hybrid DFT (HSE06) run on tetragonal BaPbW2O8 in #82 finished: theoretical E_g^dir = 5.21 eV, theoretical E_g^SOC = 4.51 eV